ωB97X-D3(BJ) gives gaseous W(NHSi(NH2)3)F5 an electric dipole moment of 5.61 D.